{"compound": "cubic UO2", "system": "Cl incorporated on the O sublattice, 1 in 16", "method": "PBEsol+U", "remark": "doubtful: the cells may be in different spin or electronic states, so their differences needn't come from the stated change", "DOS within ~0.4 eV of EF [states/eV per atom]": 0.210}
{"compound": "VTaCSe2", "system": "Br incorporated on the Se sublattice (next to 3 Ta) in a sheet, 25% Br", "method": "DFT (PBEsol)", "DOS within ~0.4 eV of EF [states/eV per atom]": 0.390}
{"compound": "molybdenum carbide Mo2C", "space_group": "P-31m", "system": "Au incorporated on the Mo sublattice, 1 in 18", "method": "r2SCAN+D3(BJ)-ATM", "DOS within ~0.4 eV of EF [states/eV per atom]": 0.568}
{"compound": "Zr6Ru5Pd", "space_group": "Immm", "method": "r2SCAN+rVV10", "DOS within ~0.4 eV of EF [states/eV per atom]": 0.542}
{"compound": "Ba2AuTe2F2", "space_group": "P-4m2", "system": "neutral F vacancy (site 2 of 2), 28-atom cell", "method": "HSE12", "DOS within ~0.4 eV of EF [states/eV per atom]": 0.338}
{"compound": "Mo2V2S3Se5", "space_group": "P3m1", "method": "rev-vdW-DF2", "DOS within ~0.4 eV of EF [states/eV per atom]": 0.357, "spin polarization ratio near the Fermi energy [%]": -14.32, "maximum atom-resolved spin moment [μ_B]": 0.786}
{"compound": "hafnium zirconium titanium nitride HfZrTi2N4", "space_group": "P4/mmm", "system": "Mo incorporated on the Ti sublattice, 1 in 8", "method": "DFT (PBEsol)", "DOS within ~0.4 eV of EF [states/eV per atom]": 0.443}
{"compound": "Nb2AlSb3", "space_group": "P-4m2", "method": "AM05", "DOS within ~0.4 eV of EF [states/eV per atom]": 0.299}